First-principles data

orthorhombic PdCoFe$_2$ (No. 63); EAM (force field); bulk elastic modulus: 180 GPa
cubic ZrSi$_2$N$_4$ (No. 227); DFT (PBEsol); calculated density: 4.833 g/cm3; mean nearest-neighbour distance: 1.943 Å; lattice constant a: 8.239 Å; mean Zr–neighbor distance (4 nearest neighbors): 2.027 Å
(11-20) rhombohedral InAgTe$_2$ surface (No. 160), film thickness 4.7 Å; DFT (PBE); mean nearest-neighbour distance: 2.747 Å; geometric slab thickness excluding atomic radii: 3.261 Å; smallest interatomic separation: 2.726 Å
(1 0 0) orthorhombic Ti$_3$Hf surface (No. 44), film thickness 9.0 Å; DFT (PBE) (remark: doubtful: it includes the strain energy of another functional's geometry); surface energy: 1.95 J/m²